Simulation summary

Na2CaPbF6 (R3) by r2SCAN -> mean electron mass 1.00 electron masses
K4(O2)6Br (No. 204) by r2SCAN -> mean electron mass 3.90 electron masses